[r²SCAN+rVV10] lone gallium atom on a free-standing one-layer 1T-HfSe2 membrane with two Se vacancies, one in each face and as near each other as possible, adsorbed state, relaxed (remark: the spin state depends on the k-mesh): Hirshfeld moment on Ga = 0.02 Bohr magnetons, total spin moment M_tot = 3 Bohr magnetons